First-principles data

| Compound | Symmetry | Theory | Result |
|---|---|---|---|
| Er-Pt-Sn compound ErPtSn | P6̄2m | r2SCAN | field gradient Vzz (Sn) 7.82 ×10²¹ V/m²; field gradient's asymmetry (Sn) 0.63 |
| K₂LiCrBr₆ (potassium lithium chromium bromide) | P3̄m1 | r2SCAN+U+rVV10 | electron density of states mass 5.4 m_e; effective density of conduction states at 300 K 3.1e+20 per cm³; distance to the next conduction band of its spin 0.12 eV; hole mass 1.3 m_e; hole density of states mass 1.3 m_e; effective density of valence states at 300 K 3.7e+19 per cm³ |
| Y₈MgS₄ (yttrium magnesium sulfide) | I4/m | r2SCAN+rVV10 | electrons per atom (filled shells, Y 4d) 2.1; band centre from the Fermi level (filled shells, Y 4d) -1.93 eV; electrons per atom (filled shells, S 3p) 4.6; band centre from the Fermi level (filled shells, S 3p) -5.02 eV |
| YScP2 | P4/mmm | r2SCAN | mean Bader basin volume (Y) 14.2 Å³; mean Bader basin volume (Sc) 11.3 Å³; mean Bader basin volume (P) 29.2 Å³ |